At the ωB97X-D3(BJ) level, gaseous PdBr⁻ (singlet, anion of: palladium monobromide) shows a Pd-Br distance of 2.440 Å.